Simulation summary

With harmonic transition-state theory on optB88-vdW//rev-vdW-DF2, we obtain for the reaction MoF4* → MoF3* + F* on Mo(111) (remark: the same calculation in rev-vdW-DF2 missed its lab check on barriers; no saddle, as the path falls straight to the products; a reactant or product has no intact minimum) a log10 of the reverse rate coefficient in s⁻¹ per surface site at 300 °C, for unit coverages of the reacting species of 4.4.
With harmonic transition-state theory on optB88-vdW//rev-vdW-DF2, we obtain for the surface reaction MoCl2(ads) + H(ads) → MoCl(ads) + HCl(ads) on Si-terminated hexagonal MoSi2(10-11) (remark: the same calculation in rev-vdW-DF2 missed its lab check on barriers; the saddle is only one stage's, and another may be higher; the path may not begin at the reactant's pose; DFT didn't follow the whole path) a log10 of the reverse rate coefficient in s⁻¹ per surface site at 300 °C, for unit coverages of the reacting species of 11.0.
Calculations on dissociation of adsorbed cyclo[CH(SiH3)CHCHCHCH] into adsorbed Cp and adsorbed SiH3 on Si-terminated C54-TiSi2(111) with harmonic transition-state theory on rev-vdW-DF2 (remark: this method missed its lab check on barriers; the surface itself rearranges) yield a log10 of the reverse rate coefficient in s⁻¹ per surface site at 300 °C, for unit coverages of the reacting species of 5.8.
With harmonic transition-state theory on optB88-vdW//rev-vdW-DF2, we obtain for the reaction Al(acac)(CH3)2* → Al(acac)(CH3)* + CH3* on Al/Ir-terminated IrAl(110) (acac: acetylacetonate) (remark: the same calculation in rev-vdW-DF2 missed its lab check on barriers) a log10 of the reverse rate coefficient in s⁻¹ per surface site at 300 °C, for unit coverages of the reacting species of 4.1 and a reactive sticking coefficient at 300 °C (log10) of 0.0.
With harmonic transition-state theory on optB88-vdW//rev-vdW-DF2, we obtain for the bond scission of adsorbed AlHF that gives AlH* and F* on rhodium (111) (remark: the same calculation in rev-vdW-DF2 missed its lab check on barriers) a log10 of the reverse rate coefficient in s⁻¹ per surface site at 300 °C, for unit coverages of the reacting species of 11.8.
With harmonic transition-state theory on r²SCAN+rVV10//rev-vdW-DF2, we obtain for decomposition of adsorbed CCHCC to adsorbed CHC and adsorbed C2 on Al/Co-terminated CoAl(110) (remark: the same calculation in rev-vdW-DF2 missed its lab check on barriers; the program warned about an electronic state; the slab's lower magnetic state isn't used) a log10 of the reverse rate coefficient in s⁻¹ per surface site at 300 °C, for unit coverages of the reacting species of 6.9.
With harmonic transition-state theory on RPBE//rev-vdW-DF2, we obtain for the Al(CH3)3I* + TiI3* → Al(CH3)2I* + Ti(CH3)I3* step on the (110) surface of Al3Ti with Al termination (remark: an adsorbate has partly split; only an estimate, as no saddle converged) a log10 of the reverse rate coefficient in s⁻¹ per surface site at 300 °C, for unit coverages of the reacting species of 6.6.
Calculations on Ta(CO)(a) → Ta(a) + CO(a) on the TaSi2(10-12) surface terminated by Si with harmonic transition-state theory on rev-vdW-DF2 (remark: this method missed its lab check on barriers) yield a log10 of the reverse rate coefficient in s⁻¹ per surface site at 300 °C, for unit coverages of the reacting species of 9.8.
With harmonic transition-state theory on rev-vdW-DF2, we obtain for Ni(CO)4* → Ni(CO)3* + CO* on Ni/Si-terminated NiSi(111) with 5.2 Si/nm² preadsorbed (periodic surface cell of 1.16 square nanometres) (remark: this method missed its lab check on clean surfaces' barriers; the barrier may be far too high, as the top wasn't joined to the reactant; no saddle, as the path falls straight to the products) a log10 of the reverse rate coefficient in s⁻¹ per surface site at 300 °C, for unit coverages of the reacting species of 2.2 and a reactive sticking coefficient at 300 °C (log10) of -2.9.
Calculations on the reaction Ru(Me-amd)2(CO)* → Ru(Me-amd)(CO)* + Me-amd* on Ru(10-11) (Me-amd: N,N'-dimethylacetamidinate) with harmonic transition-state theory on optB88-vdW//rev-vdW-DF2 (remark: the same calculation in rev-vdW-DF2 missed its lab check on barriers; close to its periodic image, so may depend on the cell's size) yield a log10 of the reverse rate coefficient in s⁻¹ per surface site at 300 °C, for unit coverages of the reacting species of 5.5.
Calculations on the reaction Cu(Cp)* → Cu* + (Cp)* on Al-terminated θ-CuAl2(001) with harmonic transition-state theory on rev-vdW-DF2 (remark: this method missed its lab check on barriers; the surface itself rearranges; the saddle has no imaginary mode on a rigid slab) yield a log10 of the reverse rate coefficient in s⁻¹ per surface site at 300 °C, for unit coverages of the reacting species of 9.5.
Calculations on the reaction SiBrI3* → SiBrI2* + I* on Si-terminated TiSi(210) (axes b < c < a) with harmonic transition-state theory on optB88-vdW//rev-vdW-DF2 (remark: the same calculation in rev-vdW-DF2 missed its lab check on barriers; it probably has a faster way to split; further bonds break past the saddle) yield a log10 of the reverse rate coefficient in s⁻¹ per surface site at 300 °C, for unit coverages of the reacting species of 4.6 and a reactive sticking coefficient at 300 °C (log10) of 0.0.
Calculations on the reaction SiH3OC(CH3)(CHC(CH3)(O))* → SiH2OC(CH3)(CHC(CH3)(O))* + H* on Si-terminated NiSi2(111) with harmonic transition-state theory on rev-vdW-DF2 (remark: this method missed its lab check on barriers) yield a log10 of the reverse rate coefficient in s⁻¹ per surface site at 300 °C, for unit coverages of the reacting species of 1.3 and a reactive sticking coefficient at 300 °C (log10) of 0.0.
Calculations on the reaction of surface-bound MoO2(NH)Br2 with one hydrogen adatom that leaves MoO2(NH)Br and HBr adsorbed on the Mo/N-terminated (001) face of beta-phase Mo2N with harmonic transition-state theory on RPBE//rev-vdW-DF2 (remark: the program warned about an electronic state; close to its periodic image, so may depend on the cell's size; only an estimate, as no saddle converged) yield a log10 of the reverse rate coefficient in s⁻¹ per surface site at 300 °C, for unit coverages of the reacting species of 5.1.
Calculations on the cleavage of adsorbed SiIN(C(CH3)(NCH3))(CH3) into surface-bound N,N'-dimethylacetamidinate and SiI on the nickel-terminated (100) face of delta-Ni2Si (axes chosen so that b < a < c) (Me-amd: N,N'-dimethylacetamidinate) with harmonic transition-state theory on rev-vdW-DF2 (remark: this method missed its lab check on barriers; a bond is so stretched that an adsorbate may be little more than its pieces) yield a log10 of the reverse rate coefficient in s⁻¹ per surface site at 300 °C, for unit coverages of the reacting species of 7.1.
With harmonic transition-state theory on optB88-vdW//rev-vdW-DF2, we obtain for the elementary step I2* → 2I* on the W(110) surface (remark: the same calculation in rev-vdW-DF2 missed its lab check on barriers; no saddle, as the path falls straight to the products; a reactant or product has no intact minimum) a log10 of the reverse rate coefficient in s⁻¹ per surface site at 300 °C, for unit coverages of the reacting species of 7.4.